Computed values

## CrIn₂ScO₆ in R3, Sn replacing In (site 2 of 2), 1 out of 8
r2SCAN+rVV10 results
total magnetic moment per cell: 12.93 μB
maximum local spin moment: 2.586 μB

## Al₃In₃P₂As₄ in P3m1, Si replacing P (next to 4 Al), 1 out of 6
DFT (PBEsol) results
remark: doubtful
total magnetic moment per cell: 0.156 μB
maximum local spin moment: 0.019 μB

## Na2FeGeS4 in I-4, neutral Ge vacancy, 32-atom cell
DFT (PBEsol) results
remark: doubtful: the moment doesn't fit the electron count, so bands are partly filled on this k-mesh
total magnetic moment per cell: 18.17 μB
maximum local spin moment: 3.126 μB

## VHfBr₆ in P3̄1m, neutral Li interstitial defect, 24-atom host supercell
rev-vdW-DF2 results
total magnetic moment per cell: 8 μB
maximum local spin moment: 2.342 μB

## BiIn₂LaSe₄ in P2/m, As replacing Se (next to 2 Bi, 3 In and 1 La), 1 out of 16
DFT (r2SCAN) results
remark: doubtful
total magnetic moment per cell: 0.333 μB
maximum local spin moment: 0.091 μB

## Cd₃MgSe₂Te₂ in Amm2, Bi replacing Se, 1 out of 8
r2SCAN+D4 results
total magnetic moment per cell: 1 μB
maximum local spin moment: 0.303 μB

## NbTaAl₂O₈ in C2, neutral antisite Ta on the Al sublattice (site 2 of 2), 24-atom host supercell
SOGGA results
remark: doubtful: the moment doesn't fit the electron count, so bands are partly filled on this k-mesh
total magnetic moment per cell: 1.134 μB
maximum local spin moment: 0.348 μB

## ordered Hf₀.₅Zr₀.₅O₂ in I4₁md, Sb replacing Hf, 1 out of 4
r2SCAN+rVV10 results
total magnetic moment per cell: 1 μB
maximum local spin moment: 0.198 μB